HSE03 gives Hg2Zn2Se2TeS in R3m (remark: doubtful: it includes the strain energy of another functional's geometry) a formation energy referenced to the R3m phases of HgZnSeTe and HgZnSeS of 19.58 meV per atom.